Calculated properties

With ωB97M(2) with measured sublimation enthalpies, we obtain for the reaction MoOF4(g) + 7/4 chd(g) → Mo(s) + 5/3 C6H6(g) + 1/2 CO2(g) + 4 HF(g) (chd: 1,3-cyclohexadiene) (remark: the same calculation in ωB97M-V missed its lab check) an enthalpy change of the reaction at 298 K of 0.11 eV.